Simulation summary

| Compound | Symmetry | System | Theory | Remark | Result | lab value |
|---|---|---|---|---|---|---|
| LuO2 | P-1 | - | r²SCAN+rVV10+SOC | - | density of states within about 0.2 eV of the Fermi level 0.562 states/eV per atom | - |
| Ga5N3PAs | Imm2 | - | rev-vdW-DF2 | - | density of states within about 0.2 eV of the Fermi level 0.072 states/eV per atom | - |
| Sc2NiAl | P4/mmm | - | AM05 | - | density of states within about 0.2 eV of the Fermi level 0.610 states/eV per atom; mean Fermi velocity 3.534 10⁵ m/s | - |
| V3W5 | P4/mmm | on the lattice of Ta3W5 | WC | - | density of states within about 0.2 eV of the Fermi level 0.623 states/eV per atom | - |
| Lu3HfPd4 | Cm | -0.8% uniaxial strain along [001] | r²SCAN+SOC | - | density of states within about 0.2 eV of the Fermi level 0.528 states/eV per atom | - |
| TiCu2Sn | I4/mmm | on the lattice of TiPd2Sn | WC | - | density of states within about 0.2 eV of the Fermi level 0.827 states/eV per atom; mean Fermi velocity 3.178 10⁵ m/s | - |
| ordered Hf0.75Ti0.25P | P3m1 | - | DFT (PBEsol) | - | density of states within about 0.2 eV of the Fermi level 0.274 states/eV per atom; shear modulus (Hill average) 90.65 GPa; Young's modulus (Hill average) 227.0 GPa; elastic constant C11 229.5 GPa; elastic constant C12 102.7 GPa; elastic constant C13 111.3 GPa | - |
| Zr3ZnN | Pm-3m | on the lattice of Ti3ZnN | MS1 | - | density of states within about 0.2 eV of the Fermi level 0.424 states/eV per atom | - |
| K3ZnF6 | P-1 | +3% biaxial strain in the (001) plane | r²SCAN+D3(BJ) | doubtful: a missing or small moment may come from starting with too little spin, or none | density of states within about 0.2 eV of the Fermi level 0.984 states/eV per atom | - |
| palladium | Fm-3m | -0.8% biaxial strain in the (110) plane | DFT (PBEsol) | - | density of states within about 0.2 eV of the Fermi level 2.192 states/eV per atom; mean Fermi velocity 3.016 10⁵ m/s; Drude plasma energy (mean over directions) 7.531 eV; resistivity times mean free path, ρλ (mean over directions) 4.030 10⁻¹⁶ Ω m²; energy relative to the unstrained cell 1.385 meV/atom; mean in-plane stress, positive in tension -2.093 GPa | unstrained Pd (Fm-3m): plasma energy = 5.67 eV (from infrared Drude fit, optical) |
| Y2MgAl | P4/mmm | on the lattice of Y2ZnAl | r2SCAN meta-GGA | - | density of states within about 0.2 eV of the Fermi level 0.552 states/eV per atom; mean Fermi velocity 3.401 10⁵ m/s; Drude plasma energy (mean over directions) 3.039 eV; Drude plasma energy (in the basal plane) 2.978 eV; Drude plasma energy (along c) 3.158 eV; resistivity times mean free path, ρλ (mean over directions) 22.74 10⁻¹⁶ Ω m² | - |
| LaCaAuAg | F-43m | - | MS0 | - | density of states within about 0.2 eV of the Fermi level 0.691 states/eV per atom; mean Fermi velocity 4.954 10⁵ m/s | - |
| 211 MAX phase Ta2AlC | - | +2.4% biaxial strain in the (10-10) plane | DFT-LDA | - | density of states within about 0.2 eV of the Fermi level 0.354 states/eV per atom | - |
| platinum monogermanide | P213 | - | DFT-LDA | - | density of states within about 0.2 eV of the Fermi level 0.327 states/eV per atom | - |
| ordered W1.5Mo0.5Ru | Cmmm | on the lattice of Nb3MoRu2 | HSE06 hybrid DFT | - | density of states within about 0.2 eV of the Fermi level 0.639 states/eV per atom | - |
| MgCdPt2In2 | P-4m2 | - | DFT-LDA | - | density of states within about 0.2 eV of the Fermi level 0.413 states/eV per atom | - |
| CoNiAgIr | Pmm2 | on the lattice of CoNiAgCu | r2SCAN meta-GGA | - | density of states within about 0.2 eV of the Fermi level 0.948 states/eV per atom; mean Fermi velocity 3.227 10⁵ m/s; spin polarisation near the Fermi level -50.59 %; largest spin moment on one atom 2.078 μB | - |
| MgSc2HfN4 | P2/m | - | optB88-vdW | - | density of states within about 0.2 eV of the Fermi level 0.032 states/eV per atom | - |
| ordered Ni2Ge0.5Si0.5 | P4/mmm | - | rev-vdW-DF2 | - | density of states within about 0.2 eV of the Fermi level 0.373 states/eV per atom | - |
| La2Rh4CoNiB2 | I4/mmm | - | PBEsol+SOC | - | density of states within about 0.2 eV of the Fermi level 0.394 states/eV per atom; largest spin moment on one atom 0.527 μB; largest orbital moment on one atom, in size 0.058 μB | - |
| AgNbMoAl | P4mm | - | HSE06 hybrid DFT | - | density of states within about 0.2 eV of the Fermi level 0.570 states/eV per atom; mean Fermi velocity 4.236 10⁵ m/s | - |
| Nb6WZn | I4/mmm | - | DFT-LDA | - | density of states within about 0.2 eV of the Fermi level 1.103 states/eV per atom | - |
| IrCuAl2 | Fm-3m | - | MS1 | - | density of states within about 0.2 eV of the Fermi level 0.352 states/eV per atom; mean Fermi velocity 8.336 10⁵ m/s | - |
| LaSc2Ga2 | I4/mmm | - | WC | - | density of states within about 0.2 eV of the Fermi level 0.902 states/eV per atom | - |
| LaAuGa3 | I4mm | - | AM05 | - | density of states within about 0.2 eV of the Fermi level 0.275 states/eV per atom | - |
| CrB-type YGe | Cmcm | -2.4% uniaxial strain along [100] | MS-B86bl | - | density of states within about 0.2 eV of the Fermi level 0.519 states/eV per atom; mean Fermi velocity 4.519 10⁵ m/s; uniaxial stress, positive in tension -2.696 GPa | - |
| CoPt8 | I4/mmm | +1.5% biaxial strain in the (001) plane, other dimensions held | TM | - | density of states within about 0.2 eV of the Fermi level 1.168 states/eV per atom; spin polarisation near the Fermi level -14.98 %; largest spin moment on one atom 2.206 μB | - |
| A15 V3Au | - | +2.4% biaxial strain in the (001) plane | r²SCAN+SOC | doubtful: the average over energy may be far from the value at the Fermi level itself, and can even change the other way | density of states within about 0.2 eV of the Fermi level 1.653 states/eV per atom | - |
| In3As2 | P-3m1 | - | LDA (VWN) | - | density of states within about 0.2 eV of the Fermi level 0.344 states/eV per atom | - |
| Pt3Cd | Pm-3m | +1.6% biaxial strain in the (001) plane, other dimensions held | HSE06 hybrid DFT | - | density of states within about 0.2 eV of the Fermi level 0.760 states/eV per atom; mean Fermi velocity 5.198 10⁵ m/s; energy relative to the unstrained cell 10.82 meV/atom; mean in-plane stress, positive in tension 6.374 GPa | - |
| Ba2MgIn3 | Cm | -0.75% biaxial strain in the (001) plane | HSE06 hybrid DFT | - | density of states within about 0.2 eV of the Fermi level 0.410 states/eV per atom; energy relative to the unstrained cell 0.850 meV/atom; mean in-plane stress, positive in tension -0.561 GPa | - |
| Au3Zn2Al | Cmmm | - | SG4 | - | density of states within about 0.2 eV of the Fermi level 0.214 states/eV per atom | - |